Simulation summary

GGA-PBEsol predicts that tin indium selenide (SnIn₂Se₄) [I4̄m2] has a density of 6.151 g/cm³, a mean distance to the nearest neighbour of 2.717 Å, a lattice constant a of 5.711 Å, a lattice constant c of 10.99 Å and a mean distance from the In site to its 6 nearest neighbours of 2.805 Å.